Simulation summary

| Crystal | Space group | Method | Remark | Result |
|---|---|---|---|---|
| Ba6As4BiSb | P31m | HSE06 | - | volume 38.9 Å³ per atom |
| InGa5Se2S4 | Cm | LAK | doubtful: it includes the strain energy of another functional's geometry | formation energy -0.78 eV per atom |